{"formula": "amorphous HfO2 with 6.7 OH per nm²", "case": "reaction O-H* + Hf(OtBu)4 → O-Hf(OtBu)3* + tBuOH (Hf(OtBu)4 = tetrakis(tert-butoxo)hafnium) at a full inhibitor layer of butylphosphonic acid (bound by BuPO3H2 + OH* → PC4H10O3* + H2O; 3.3 per nm²), less one molecule per cell,, 1.19 nm² cell", "xc": "r²SCAN+rVV10", "remark": "not checked against measurements; a surface atom is drawn up, over an unknown barrier; an unconfirmed saddle; crowded by its periodic images; one patch of a glass that a learned potential made", "activation barrier relative to the adsorbed state [eV]": 0.99}
{"formula": "hafnium lead carbide MAX phase", "xc": "r2SCAN", "remark": "not checked against measurements", "ρ₀λ product along a (constant mean free path approximation) [×10⁻¹⁶ Ω m²]": 9.97, "product of bulk resistivity and electron mean free path for current along c, with constant mean free path [×10⁻¹⁶ Ω m²]": 38.2, "orientation-averaged ρ₀λ figure of merit in the constant-mean-free-path approximation [×10⁻¹⁶ Ω m²]": 13.2}